DFT results

According to r²SCAN, Hf3Fe8Ga [#160] has a number of 5d electrons per hafnium atom in filled states of 3.2, a mean energy of the filled hafnium 5d states measured from the Fermi level of -2.37 eV, a number of 3d electrons per iron atom in filled states of 6.8, a mean energy of the filled iron 3d states measured from the Fermi level of -2.35 eV, a number of 4s electrons per gallium atom in filled states of 1.2 and a mean energy of the filled gallium 4s states measured from the Fermi level of -7.01 eV.

According to HSE, CoMn3O8 [P63mc] has a calculated smallest direct gap of 2.39 eV.

According to r²SCAN, Ag2Cr2RhS6 [#12] has a partial DOS of Ag 4d states at E_F per eV and Ag atom of 0.013, a partial DOS of Cr 3d states at E_F per eV and Cr atom of 0.19, a partial DOS of Rh 4d states at E_F per eV and Rh atom of 0.083 and a partial DOS of S 3p states at E_F per eV and S atom of 0.15.

According to HSE, Na4NiU3N8 [#12] has a calculated energy band gap of 2.23 eV.

At the r²SCAN level, La4RhIn3 [#123] shows a B of 51.7 GPa.

According to r²SCAN, NbCoRuAl [#216] has a ΔE_f of -0.54 eV/atom.

According to r2SCAN+rVV10, C5H6N2 [P212121] has an average partial charge on carbon by Bader partitioning of 0.29 e, an average partial charge on hydrogen by Bader partitioning of 0.20 e and an average partial charge on nitrogen by Bader partitioning of -1.32 e.

According to r2SCAN+rVV10 shifted to the HSE06 gap, Tl4Y3BiS8 [#166] has a n_o(589 nm) of 3.13 and a n (E ∥ c, λ = 589 nm) of 3.20.

At the r²SCAN level, Sc4Ag3 [#139] shows an Im ε_inter at ħω = 0.5 eV of 36, an Im ε_inter at ħω = 0.75 eV of 23, an Im ε_inter at ħω = 1 eV of 24, an Im ε_inter at ħω = 1.25 eV of 25, an Im ε_inter at ħω = 1.5 eV of 18 and an Im ε_inter at ħω = 2 eV of 14.

At the r2SCAN shifted to the HSE06 gap + SOC level, TlCaTeI [R3m] shows a calculated blueshift of the absorption onset from the bandgap of 0.63 eV, a direct optical absorption onset E_onset at 10 μm⁻¹ of 3.11 eV, a 589 nm absorption coefficient due to k-conserving transitions of 0.00 per μm and an ideal solar cell efficiency for a 0.5 μm thick absorber with direct absorption only of 6.1 %.

At the r2SCAN+rVV10 level, ScBi [P63/mmc] shows a bulk modulus B of 65 GPa.

At the r²SCAN level, Y2ScMg [#44] shows an electronic density of states at the Fermi level N(E_F) of 1.10 per eV per atom.